Crystal & Space group & Case & Method & Remark & Result & experiment \\
\hline
ST12 silicon & - & - & DFT-PBEsol & - & calculated E_g 1.02 eV & Si (diamond structure, Fd-3m): band gap 1.12 eV \\
Mo3RuCo2Si3 & P3m1 & (11-20) surface, 3.9 Å film & DFT-HSE06 & - & vacuum work function 4.40 eV & - \\
Mo₅Ti₂V & I4/mmm & - & BLYP & - & electronic density of states near the Fermi level (within about 0.4 eV) 1.016 states/eV per atom & - \\
β-silver gallium oxide & - & germanium-on-gallium substitution, 1 out of 8 & r2SCAN+D3(BJ)-ATM & doubtful & substitution energy E_sub 0.74 eV & - \\
GeSSe₉Sn₄ & Cm & nanosheet, N = 2 layers & optPBE-vdW & doubtful & ionisation energy 6.03 eV & - \\
AlB2-type ZrB2 & P6/mmm & V substituting for Zr, 1 in 8 & DFT-PBEsol & - & electronic density of states near the Fermi level (within about 0.4 eV) 0.178 states/eV per atom & - \\
Tl2Cu2HfSe4 & C2/m & - & DFT (LDA) & doubtful: the gap is so narrow that the bands may be inverted & CBM effective mass 0.30 m_0 & - \\
Cl₄FTiTl₂ & P4/mmm & sulfur-on-chlorine substitution, 1 out of 16 & PET-OMat-S (machine-learned potential) & - & substitution energy E_sub 1.15 eV & - \\
Ag₂Al₇Ca₃ & R-3m & - & DFT-r2SCAN & - & electronic density of states near the Fermi level (within about 0.4 eV) 0.359 states/eV per atom & - \\
Au₂Pd₆Zr & C2/m & (100) surface plane, slab thickness = 16.8 Å & DFT-HSE06 & - & calculated E_g 0.00 eV & - \\
Ta2TiSi3C6 & P3m1 & neutral Ti-on-Ta antisite (site 1 of 2), 36-atom cell & DFT-r2SCAN & - & electronic density of states near the Fermi level (within about 0.4 eV) 0.289 states/eV per atom & - \\
CaCu3Sn4O12 & Im-3 & Se substituting for O, 1 in 24 & r2SCAN-L & - & total magnetization of the cell 6 μB; maximum local spin moment 0.622 μB & - \\
As₂BiSbSe₂Te₄ & Pm & - & B1WC & - & calculated E_g 0.71 eV & - \\
MgPd₅Zn₂ & I4/mmm & - & DFT-HSE06 & - & calculated E_g 0.00 eV & - \\
MnGe (manganese monogermanide) & P6/mmm & (10-10) surface plane, slab thickness = 15.9 Å & HISS & doubtful & vacuum work function 4.42 eV & - \\
SrAg2GaGe & I4mm & (100) surface, 6.7 Å film & PBEsol+D3(BJ) & - & calculated E_g 0.00 eV & - \\
Ca₂Ir₃V & P6₃/mmc & (10-10) surface plane, slab thickness = 14.2 Å & r2SCAN+SOC & - & electronic density of states near the Fermi level (within about 0.2 eV) 0.733 states/eV per atom & - \\
NaAlSe2 & I-42d & P substituting for Se, 1 in 16 & M11 & - & calculated E_gap (HOMO-LUMO) 6.248 eV; total magnetization of the cell 1 μB; maximum local spin moment 0.351 μB & - \\
NaNiO₂ (sodium nickelate) & Pmmn & (100) surface plane, slab thickness = 8.4 Å & DFT-r2SCAN & - & vacuum work function 4.19 eV & - \\
Te2Br & Pnma & I substituting for Br (site 2 of 2), 1 in 16 & PET-MAD-S 1.6+D3(BJ) (machine-learned potential) & - & substitution energy E_sub 0.25 eV & - \\
Hg₂MgS₃ & Cmc2₁ & (100) surface plane, slab thickness = 12.3 Å & DFT-r2SCAN & - & surface formation energy 0.23 J m⁻² & - \\
Pd8AgGa2 & C2/m & (110) surface, 11.4 Å film & DFT-r2SCAN & - & calculated E_g 0.00 eV & - \\
Ba₂InZn & I4/mmm & - & DFT-PBEsol & - & lattice parameter a 5.786 Å; c 8.210 Å; ρ_calc 5.496 g cm⁻³; average nearest-neighbor distance 3.547 Å; mean Zn–neighbor distance (8 nearest neighbors) 3.547 Å & - \\
PtAg3 & Pm-3m & Mo substituting for Pt, 11.1% Mo & DFT-r2SCAN & - & lattice parameter a 4.064 Å; average of the 12 shortest interatomic distances from the doping site 2.913 Å; atomic volume change ΔΩ/Ω_0 0.910 % & - \\
C₅Si₄W & R3m & tin-on-silicon substitution (site 4 of 4), 1 out of 16 & r2SCAN+SOC & doubtful: the cells may differ in a second way, such as a distortion that only some of them made, so their differences needn't come from the stated change & electronic density of states near the Fermi level (within about 0.4 eV) 0.212 states/eV per atom & - \\
Ag₂Cl₆Zr & R-3 & (0001) surface plane, slab thickness = 11.7 Å & DFT-PBEsol & - & conduction band minimum below the vacuum level 4.42 eV & - \\
Au₂RhSr₈ & C2/m & (010) surface plane, slab thickness = 9.6 Å & r2SCAN+SOC & - & vacuum work function 2.44 eV & - \\
AsSTh & P4/nmm & neutral vacancy on the arsenic sublattice, 24-atom host supercell, chemical potentials taken from the elemental phases & DFT (LDA) & doubtful: it includes the strain energy of another functional's geometry & E_f 1.83 eV & - \\
TeZr₃ & P4/mmm & (110) surface plane, slab thickness = 5.2 Å & HISS & - & vacuum work function 3.80 eV & - \\
ScAgSe2 & P-3m1 & (10-10) surface, 13.4 Å film & DFT-r2SCAN & - & ionisation energy 5.62 eV & - \\
Ge₂IrMg₄Rh & P-6m2 & - & PET-OMat-S (machine-learned potential) & - & VRH shear modulus G 52.93 GPa; E_VRH 133.5 GPa; C11 195.8 GPa; C12 94.53 GPa; C13 44.89 GPa; C33 122.3 GPa & - \\
MgPb2Se3 & P-3m1 & Cl substituting for Se (site 3 of 4), 1 in 18 & r2SCAN+rVV10 & - & substitution energy E_sub -0.27 eV & - \\